Computed values

Compound & Space group & Method & E$_f$ [eV per atom] \\
\hline
rhombohedral CoCu$_3$Be$_8$ & R3m & r²SCAN & -0.14 \\
rhombohedral Cu$_3$S$_8$ & R$\bar{3}$ & r2SCAN+rVV10 & -0.10 \\